YZrIn2 in Cmmm | r2SCAN | electrons per atom (filled shells, Y 4d): 2.2 | band centre from the Fermi level (filled shells, Y 4d): -2.00 eV | electrons per atom (filled shells, Zr 4d): 3.1 | band centre from the Fermi level (filled shells, Zr 4d): -1.47 eV | electrons per atom (filled shells, In 5s): 1.1 | band centre from the Fermi level (filled shells, In 5s): -5.93 eV
Ca3Rh4Sn4 in I-43m | r2SCAN | electrons per atom (filled shells, Rh 4d): 8.5 | band centre from the Fermi level (filled shells, Rh 4d): -2.55 eV | electrons per atom (filled shells, Sn 5s): 1.5 | band centre from the Fermi level (filled shells, Sn 5s): -7.82 eV | electrons per atom (filled shells, Sn 5p): 3.0 | band centre from the Fermi level (filled shells, Sn 5p): -2.88 eV
TlAg2PdF8 in Cmmm | r2SCAN | hole mass (along b): 1.2 m_e | hole mass (along a): 10 m_e | hole mass (along c): 38 m_e
BeGeSb2 in I-42d | r²SCAN+rVV10 shifted to the HSE06 gap | refractive index at 589 nm (across c): 4.72 | refractive index at 589 nm (along c): 4.27